the Sr-Ag-Al compound Sr₂AgAl (No. 11) was studied in r²SCAN, where its N(E) within ~0.2 eV of EF equals 0.612 states/eV per atom, its modulus of rigidity (Hill average) equals 11.46 GPa, its Young's modulus (Voigt–Reuss–Hill average) equals 30.41 GPa, its polycrystalline Poisson's ratio ν (Hill average) equals 0.327, its polycrystalline longitudinal sound velocity equals 3.374 km s⁻¹ and its speed of sound (shear waves, polycrystal) equals 1.712 km s⁻¹.